Simulation summary

Compound  Case  Functional  Remark  Highest occupied state of the slab's upper half relative to the vacuum level [eV]  E<sub>LUMO</sub> − E<sub>vac</sub> for the upper half of the slab [eV]
GaN(10-10), with one OH on each top Ga and one H on each top N, after adsorbing 8.1 HCl per nm²  0.99 nm² cell  HSE06//r²SCAN+rVV10  a rebuilt layer, which a real surface needn't reach  -8.81  -5.00